{"compound": "vacancy-compensated Ba-doped Pca2₁ HfO2, Ba on 3.12% of cation sites and vacancies on 1.56% of O sites", "system": "(001) film at +1% biaxial strain, one quasi-random Hf31BaO63 cell", "method": "r²SCAN+rVV10", "volume/cation [Å³]": 33.89, "mean polar off-site displacement of the anion sublattice from fluorite [angstrom]": 0.279, "average biaxial film stress σ_f (compressive negative) [GPa]": 4.3}
{"compound": "vacancy-compensated Al-doped Pca2₁ HfO2, Al on 6.25% of cation sites and vacancies on 1.56% of O sites", "system": "clamped to the polar phase's (001) plane at 0% biaxial strain, in its own lowest orientation, one quasi-random Hf30Al2O63 cell", "method": "r²SCAN+rVV10", "volume/cation [Å³]": 32.85, "average biaxial film stress σ_f (compressive negative) [GPa]": 0.0}